Simulation summary

Formula & System & Method & Remark & Initial-state Zn 1s binding-energy shift (relative to its element's mean in the defect-free film) [eV] & Initial-state Zn 1s binding-energy shift (relative to the same atom without the defect) [eV] \\
\hline
InGaZnO$_4$ (amorphous, quench rate = 3 K/ps) & Zn atom (bonded to 4 O; 2.57 Å from the defect) at interstitial H (charge -1; as a hydroxyl; nearest metals Ga at 2.4 Å, In at 2.5 Å, Zn at 2.6 Å, In at 2.6 Å and Ga at 3.5 Å) & r²SCAN & not checked against measurements; a learned potential made the glass; metals trap two of the electrons, and in HSE06 such forms are almost never as stable as charge +1; includes a lasting rearrangement of the glass; without the cell's charged background, about 0.2 eV higher per unit of positive charge; with the core hole its sign may differ & 0.04 & 0.21 \\